| Crystal | Space group | System | Functional | Remark | E_surf [J m-2] | expt. |
|---|---|---|---|---|---|---|
| (010)-oriented MgAl2Nb4O10 surface | Pnnm | - | r2SCAN | - | 1.4 | - |
| (110)-oriented MgAl2SiP4 surface | I-4 | - | r2SCAN+rVV10 | - | 1.2 | - |
| (102)-oriented HgGa2SiAs4 surface | I-4 | - | r2SCAN | may be polar | 0.7 | - |
| (112)-oriented NbMoZn4Ga2 surface | P4/mmm | - | r2SCAN | - | 1.4 | - |
| (010)-oriented Tl2Ag2TeS surface | P2_1/m | - | r2SCAN+rVV10 | - | 0.4 | - |
| (10-11)-oriented Zr3SiC2 surface | P6_3/mmc | - | r2SCAN | - | 2.1 | - |
| BiInO3 | R3c | (02-21) surface | r2SCAN | - | 0.9 | - |
| (101)-oriented KGaSb4 surface | Pnma | - | r2SCAN+rVV10 | - | 0.6 | - |
| (331)-oriented Sc2Cd2O surface | Fd-3m | - | r2SCAN+rVV10 | - | 1.2 | - |
| (11-23)-oriented Ti3ON surface | R-3 | - | r2SCAN | - | 1.9 | - |
| (0001)-oriented In3Al2BiSb4 surface | R3m | - | r2SCAN+rVV10 | may be polar | 0.7 | - |
| LiY6Al3S14 | P3 | (10-11) surface | r2SCAN+rVV10 | - | 0.9 | - |
| KAlSb4 | Pnma | (203) surface | r2SCAN+rVV10 | may be polar | 0.6 | - |
| (230)-oriented Be3AlAsTe3 surface | Pmn2_1 | - | r2SCAN | - | 0.4 | - |
| LiBe3NOF8 | R3 | (3-1-21) surface | r2SCAN+rVV10 | - | 0.3 | - |
| (11-20)-oriented Na8Li(CN2)3(N3)3 surface | R3m | - | r2SCAN | - | 0.7 | - |
| siliceous ferrierite (SiO2) | Immm | (001) surface | r2SCAN | may be polar | 1.2 | SiO2 (amorphous): mean surface energy 0.259 J/m² (296 K, surface enthalpy, dried precipitated silica gel, heat of solution calorimetry) |
| (0001)-oriented MgBe2Ti4N6 surface | R3m | - | r2SCAN | - | 1.5 | - |
| Ta3Zn3N | Fd-3m | (331) surface | r2SCAN | - | 2.5 | - |
| (112)-oriented BeSiN2 surface | P-4m2 | - | r2SCAN+rVV10 | - | 3.0 | - |
| (0001)-oriented HgGe5Si2SbAs surface | P3m1 | - | r2SCAN | - | 0.0 | - |
| (201)-oriented Li3InP2 surface | P4_2/nmc | - | r2SCAN | - | 0.6 | - |
| (001)-oriented imiterite Ag2HgS2 surface | - | - | r2SCAN | perhaps lowered by a distortion | 0.3 | - |
| (001)-oriented CaV2O6 surface | C2/m | - | r2SCAN | perhaps lowered by a distortion | 0.4 | - |
| (013)-oriented RbPrZnS3 surface | Pnma | - | r2SCAN+rVV10 | - | 0.7 | - |
| MgZn3Se4 | I-42m | (110) surface | r2SCAN+rVV10 | - | 0.6 | - |
| LiSnS | C2/m | (001) surface | r2SCAN | - | 0.4 | - |
| (311)-oriented SnGe2N2 surface | Cmc2_1 | - | r2SCAN | may be polar | 1.1 | - |
| Cd4SiAs4 | P-421c | (210) surface | r2SCAN+rVV10 | perhaps lowered by a distortion | 0.5 | - |
| SrNbO3 | Imma | (010) surface | r2SCAN | - | 1.3 | - |
| (02-21)-oriented Ru3OsSi4 surface | R3 | - | r2SCAN | may be polar | 2.5 | - |
| (11-20)-oriented BiSbTe4 surface | P3m1 | - | r2SCAN | - | 0.4 | - |